r2SCAN, against HSE06's band edges predicts that interstitial Ca in calcium ferrite-type CaAl2O4 (space group Pnma) has a defect's donor level, below the conduction-band bottom of 0.99 eV and a defect's deepest level, from the nearer band edge of 1.72 eV.
r2SCAN meta-GGA gives AlCd2AgS4 (space group I-42m) a formation energy of -0.87 eV per atom.
r2SCAN meta-GGA predicts that Dy2O5C (space group Cmcm) has a density of 7.19 g/cm³ and an energy above competing phases of -31 meV/atom.
r2SCAN meta-GGA gives TiHf3N4(01-18) (space group R-3m) (remark: on (01−18), with the saddle 0.58 eV below the gas) a barrier to splitting gaseous H2O in r2SCAN of 0.00 eV.
r2SCAN+rVV10 predicts that Pb31CaSe32 (space group Pm-3m) has a formation energy of -0.72 eV per atom.
r2SCAN+rVV10 gives KSCN(011) (space group Pbcm) a surface energy of 0.29 J/m².
r2SCAN meta-GGA gives weberite-type CrNiNa2F7(013) a surface energy of 0.75 J/m².
r2SCAN meta-GGA gives Ni16Ta6Ge7 (space group Fm-3m) a bulk modulus of 228 GPa.
band alignment in G0W0 (on r2SCAN's bands) predicts that Mg2BaP2(11-20) (space group P-3m1) has an ionisation energy by G0W0 of 4.91 eV and an electron affinity by G0W0 of 2.77 eV.
r2SCAN meta-GGA predicts that L12 Rh3Ta(221) (space group Pm-3m) has a work function of 4.53 eV.
r2SCAN meta-GGA predicts that Zr8ON2(010) (space group C2/m) has a surface energy of 1.92 J/m².
r2SCAN+rVV10 predicts that Sc4SbTe3 (space group P63/mmc) has a mean surface energy of the equilibrium shape of 0.906 J/m², a share of the equilibrium shape on its main form of face of 42 %, a flatness of the equilibrium shape of 1, an elongation of the equilibrium shape of 1.19, a sphericity of the equilibrium shape of 0.94 and a formation energy of a 5 nm particle of -1.144 eV per atom.